DFT results

crystal; symmetry; functional; magnetic moment [Bohr magnetons per atom]
V2WReB4; Imm2, No. 44; PBE; 0.00
SO2Cl2; Fdd2, No. 43; r²SCAN+D4; 0.00
NaLi(BF4)2; C2/m; PBE; 0.00
NiRuP; F-43m; r2SCAN; 0.00